Task: estimate the HSE06-D3(BJ)//r2SCAN+rVV10 result for pyrrole adsorbed on methylated a-SiO₂ (SiOCH model) with 2.8 Si-CH₃ and 1.4 OH per nm² (1.45 nm² cell) (remark: not checked against measurements; one patch of a glass that a learned potential made; the slab may have a lower form).
Answer: energy of molecular adsorption, with negative values meaning bound -0.75 eV

Q: What does ωB97M-V//r2SCAN+rVV10 give for (cyclopentadienyl)tris(dimethylamido)hafnium adsorbed on a full inhibitor layer of acetic acid (bound by AcOH + OH* → C2H3O2* + H2O; 6.7 per nm²), less one molecule per cell, on a-HfO₂ with an OH site density of 6.7 sites/nm² (1.19 nm² cell) (remark: not checked against measurements; a better pose may have been missed; one patch of a glass that a learned potential made)?
A: The energy of molecular adsorption, with negative values meaning bound is -0.90 eV.

Task: estimate the rev-vdW-DF2//r2SCAN+rVV10 result for tricarbonyl(2,3-dimethylbutadiene)ruthenium adsorbed on Ru(0001)-(2×2)-O (0.25 ML, hcp sites) (1.01 nm² cell) (remark: not checked against measurements).
Answer: energy of molecular adsorption, with negative values meaning bound -3.09 eV

Q: What does rev-vdW-DF2//r2SCAN+rVV10 give for WF6 adsorbed on a full inhibitor layer of acetic acid (bound by AcOH + OH* → C2H3O2* + H2O; 5.4 per nm²), less one molecule per cell, on a-Al₂O₃ with an OH site density of 7.2 sites/nm² (1.11 nm² cell) (remark: not checked against measurements; one patch of a glass that a learned potential made; the reference layer relaxed to a lower form; the slab has a lower form)?
A: The energy of molecular adsorption, with negative values meaning bound is -0.38 eV.

Q: What does rev-vdW-DF2//r2SCAN+rVV10 give for HfCl4 adsorbed on a full inhibitor layer of (dimethylamino)dimethyl(octyl)silane (bound by SiMe2(nOct)(NMe2) → SiC12H28N* + ½ H2; 1.3 per nm²), less one molecule per cell, on bare Cu(111) (1.48 nm² cell) (remark: not checked against measurements)?
A: The energy of molecular adsorption, with negative values meaning bound is -1.18 eV.

Task: estimate the rev-vdW-DF2//r2SCAN+rVV10 result for isopropoxodimethylaluminium adsorbed on Cu₂O(100) model of the Cu native oxide, with 5.6 bridging OH sites per nm² (1.43 nm² cell) (remark: not checked against measurements; includes a rearrangement of the surface).
Answer: energy of molecular adsorption, with negative values meaning bound -1.49 eV

Task: estimate the HSE06-D3(BJ)//r2SCAN+rVV10 result for tetrakis(dimethylamido)hafnium adsorbed on a full inhibitor layer of bis(dimethylamino)dimethylsilane (bound by SiMe2(NMe2)2 + 2 H* → SiC4H13N* + C2H7N; 2.0 per nm²), less one molecule per cell, on model native oxide of W: a-WO₃, 4.1 OH nm⁻² (1.46 nm² cell) (remark: not checked against measurements; one patch of a glass that a learned potential made).
Answer: energy of molecular adsorption, with negative values meaning bound -0.97 eV

Q: What does r2SCAN+rVV10 give for Mo(CO)6 adsorbed on a full inhibitor layer of bis(dimethylamino)dimethylsilane (bound by SiMe2(NMe2)2 → SiC4H12N* + C2H6N*; 1.3 per nm²), less one molecule per cell, on bare (110) face of tungsten (1.48 nm² cell) (remark: not checked against measurements; the adsorbed molecule has taken so much charge that it has all but reacted)?
A: The energy of molecular adsorption, with negative values meaning bound is -5.24 eV.

Q: What does rev-vdW-DF2//r2SCAN+rVV10 give for bis(ethylcyclopentadienyl)ruthenium adsorbed on a full inhibitor layer of butylphosphonic acid (bound by BuPO3H2 → PC4H10O3* + ½ H2; 5.6 per nm²) on bare TiN(100) (1.78 nm² cell) (remark: not checked against measurements; its electronic state is in doubt)?
A: The energy of molecular adsorption, with negative values meaning bound is -0.39 eV.

Task: estimate the HSE06-D3(BJ)//r2SCAN+rVV10 result for HfCl4 adsorbed on a full inhibitor layer of bis(dimethylamino)dimethylsilane (bound by SiMe2(NMe2)2 + H* → SiC4H12N* + C2H7N; 2.0 per nm²) on β-phase Si₃N₄(0001) covered by 6.0 OH and 6.0 NH per nm² (1.50 nm² cell) (remark: not checked against measurements; the slab has a lower form).
Answer: energy of molecular adsorption, with negative values meaning bound -0.88 eV

Q: What does optB88-vdW//r2SCAN+rVV10 give for tricarbonyl(trimethylenemethane)ruthenium adsorbed on a full inhibitor layer of (dimethylamino)trimethylsilane (bound by SiMe3(NMe2) + H* → SiC3H9* + C2H7N; 3.0 per nm²) on hydroxylated monoclinic ZrO2(-111), with 4.5 bridging OH per nm² (1.33 nm² cell) (remark: not checked against measurements)?
A: The energy of molecular adsorption, with negative values meaning bound is -0.59 eV.

Q: What does rev-vdW-DF2//r2SCAN+rVV10 give for MoF6 adsorbed on bare Pt(111) (1.07 nm² cell) (remark: this method missed its lab check on desorption; a structure isn't fully relaxed; its electronic state is in doubt)?
A: The energy of molecular adsorption, with negative values meaning bound is -0.38 eV.

Q: What does optB88-vdW//r2SCAN+rVV10 give for MoOCl4 adsorbed on a full inhibitor layer of bis(dimethylamino)dimethylsilane (bound by SiMe2(NMe2)2 → SiC6H17N2* + ½ H2; 2.0 per nm²), less one molecule per cell, on bare (110) face of molybdenum (1.54 nm² cell) (remark: not checked against measurements)?
A: The energy of molecular adsorption, with negative values meaning bound is -6.03 eV.